First-principles data

Crystal	Symmetry	System	Method	Remark	Eem for electron capture at q = -1 (vertical, if radiative) [eV]	Vertical photoionization energy for electron emission from charge state -2 [eV]	Vertical emission energy for radiative hole capture at charge state -2 [eV]	Vertical photoionisation energy for hole release from charge state -1 [eV]
HfO2	Pca21	Ti on Hf's site, net spin 1 μB at charge -1 and 2 μB at charge -2	DD-r2SCAN	such values missed their lab check	0.40	2.37	4.50	6.47